Simulation summary

[r2SCAN+rVV10] Bi_6 on clean tetragonal W₂N(001) (β-Mo₂N structure), unreacted on the surface (remark: this method missed its lab check; a larger cell may hold a lower, longer shape; the program warned about an electronic state; the slab's magnetism may be an artefact; the surface is metastable, as it has a lower form): energy of the heaped or upright form less the flat-lying form = 2.61 eV
[HSE06+D3(BJ)//r2SCAN+rVV10] a 4-atom Pd cluster on α-cristobalite SiO2(101) with 4.9 single silanols per nm², unreacted with the surface (remark: the same calculation in r2SCAN+rVV10 missed its lab check; may include a change of the surface itself; the flat form isn't level): energy of the heaped or upright form less the flat-lying form = -1.52 eV